Ta₅Zr₃N₆ (C2/m) by DFT-PBEsol => bulk modulus K 281 GPa